First-principles data

With MACE-MPA-0 (machine-learned potential), we obtain for hexagonal RuCu3 (P-6m2) a lowest optical-branch frequency at the BZ center (negative for an imaginary mode) of 78.89 cm⁻¹.